Cohesive energy, by material and method

VBr2 (P-3m1). Calculations give 3.91 eV/atom with r2SCAN+rVV10. Experiment gives 3.81 eV per atom (heats of formation).

α-MgH2. Calculations give 2.35 eV/atom with diffusion Monte Carlo on cohesion (with LDA's fixed nodes), 2.19 eV/atom with GGA-PBE, 2.29 eV/atom with RPA, on the r2SCAN structure, 2.39 eV/atom with r²SCAN, 2.44 eV/atom with r2SCAN+rVV10, 2.38 eV/atom with AFQMC, on the r2SCAN structure and 2.35 eV/atom with diffusion Monte Carlo, on the r2SCAN structure. In the lab it is 658.3 kJ/mol, or 2.274 eV per atom (298.15 K, atomisation enthalpy at 298 K).

distorted rutile MoO2. Calculations give 5.56 eV/atom with RPA, on the r2SCAN+U structure, 6.06 eV/atom with r2SCAN+rVV10 and 5.88 eV/atom with r²SCAN. In the lab it is 6 eV per atom (heat of atomization of crystalline solid), 6.03 eV per atom (heats of formation) and 5.9898 eV per atom (monoclinic, 0 K).

chalcopyrite CuInSe2. Calculations give 3.4 eV/atom with r²SCAN, 3.58 eV/atom with r2SCAN+rVV10 and 3.21 eV/atom with GGA-PBE. In the lab it is 3.239 eV per atom (heat of atomization).

B2 CsBr. Calculations give 3.19 eV/atom with r2SCAN+rVV10, 2.82 eV/atom with GGA-PBE, 3.14 eV/atom with AFQMC on cohesion (with the RPA's size correction) and 3.03 eV/atom with r²SCAN. In the lab it is 139.7 kcal/mol, or 3.029 eV per atom, 591 kJ/mol, or 3.06 eV per atom (heats of formation) and 3.05 eV per atom (from formation heats).

diamond-cubic Ge (Fd-3m). Calculations give 4.06 eV/atom with r2SCAN+rVV10, 3.88 eV/atom with r²SCAN, 4.021 eV/atom with AFQMC on cohesion (with the RPA's size correction) and 3.73 eV/atom with GGA-PBE. Measurements give 374.5 kJ/mol, or 3.881 eV per atom (heat of sublimation).

alpha-MnSe (Fm-3m). Calculations give 3.63 eV/atom with GGA-PBE, 3.98 eV/atom with r2SCAN+rVV10 and 3.78 eV/atom with r²SCAN. In the lab it is 680 kJ/mol, or 3.52 eV per atom (heats of formation), 697.9 kJ/mol, or 3.617 eV per atom (α, 0 K, mass spectrometry) and 697.5 kJ/mol, or 3.615 eV per atom (α, 298 K, mass spectrometry).

rock-salt BaSe (Fm-3m). Calculations give 4.34 eV/atom with GGA-PBE, 4.63 eV/atom with AFQMC on cohesion (with the RPA's size correction), 4.65 eV/atom with diffusion Monte Carlo on cohesion (with LDA's fixed nodes), 4.86 eV/atom with r2SCAN+rVV10, 4.67 eV/atom with r²SCAN and 4.46 eV/atom with the RPA on formation and cohesion (on r2SCAN's orbitals). Measurements give 191 kcal/mol, or 4.14 eV per atom (298 K).

MnI2 (P-3m1). Calculations give 2.74 eV/atom with r²SCAN and 2.94 eV/atom with r2SCAN+rVV10. Measurements give 2.64 eV per atom (heats of formation).

FeCl3 (R-3). Calculations give 3.07 eV/atom with GGA-PBE. In the lab it is 1180.8 kJ/mol, or 3.0595 eV per atom (298 K), 3.05 eV per atom (heats of formation) and 277 kcal/mol, or 3 eV per atom (298 K).

anatase (TiO2). Calculations give 6.35 eV/atom with the RPA on formation and cohesion (on r2SCAN's orbitals), 6.91 eV/atom with r2SCAN+rVV10, 6.78 eV/atom with r²SCAN and 6.89 eV/atom with GGA-PBE. In the lab it is 6.5625 eV per atom (anatase, 0 K).

rock-salt LaSe (Fm-3m). Calculations give 5.74 eV/atom with r2SCAN+rVV10, 5.49 eV/atom with r²SCAN and 5.42 eV/atom with GGA-PBE. Measurements give 1062 kJ/mol, or 5.503 eV per atom (extrapolated to 0 K from high temperature, Knudsen effusion mass spectrometry).